Calculated properties

formula  symmetry  case  functional  remark  result
Al$_{5}$PAs$_{4}$  Imm2, orthorhombic  -  GFN1-xTB (tight binding)  -  volume 21.6 Å³/atom
Ca4Bi2O  I4/mmm  -  MACE-MPA-0 (machine-learned potential)  -  volume 27.4 Å³/atom
CdRuNi2C  P4/mmm  -  hybrid DFT (HSE06)  -  incompressibility 218 GPa
InScTe$_{2}$  P$\bar{3}$m1, trigonal  -  SCAN  -  heat of formation -0.91 eV per atom
AgScSe$_{2}$  P3m1, trigonal  -  DD-RSH-CAM+SOC  -  calculated minimum direct band gap 2.538 eV
Ag$_{5}$MgSr  I$\bar{4}$m2, tetragonal  (001)-plane biaxial strain: +0.5%  DFT (r2SCAN)  -  volume 20.8 Å³/atom
CoFe$_{7}$  I4/mmm, tetragonal  -  DFT (PBEsol)  -  magnetization M 2.22 μ_B/atom
HfNbPtS6  P3m1  -4.5% biaxial strain in the (0001) plane  r2SCAN+rVV10  -  DOS within ~0.2 eV of E$_{F}$ 0.244 states/eV per atom
NbTaO$_{4}$  Pmn2$_{1}$, orthorhombic  pressure: 10 GPa  DFT (r2SCAN)  -  maximum first-shell bond length around tantalum 2.039 Å; relative volume change -3.650 %
AlAuTa$_{2}$  I4/mmm, tetragonal  -  DFT-LDA  -  volume 16.2 Å³/atom
ScSb3Se6  R-3m  +1% biaxial strain in the (0001) plane, other dimensions held  rev-vdW-DF2  -  total energy per atom referenced to zero strain 1.706 meV/atom; average of the two in-plane principal stresses (tension taken as positive) 1.063 GPa
Ge2H6Cl5SeTa  Cmc21  -  HSE06+D3  -  calculated minimum direct band gap 3.557 eV
MgHf$_{4}$N$_{2}$S  P$\bar{6}$m2, hexagonal  -  SevenNet-0 (machine-learned potential)  -  heat of formation -1.28 eV per atom
ZrTa$_{2}$Sr$_{3}$O$_{9}$  P$\bar{3}$m1, trigonal  -  hybrid DFT (HSE06)  -  calculated electronic band gap 0.00 eV
ZnAg$_{2}$SiO$_{4}$  C2/m, monoclinic  -  MACE-MPA-0 (machine-learned potential)  without LO-TO splitting  ω$_{max}$(Γ) 672 cm^-1
Pt$_{2}$Nb$_{3}$Hf$_{3}$  Pmm2, orthorhombic  -1.5% [010] uniaxial strain  r2SCAN+SOC  -  volume 18.1 Å³/atom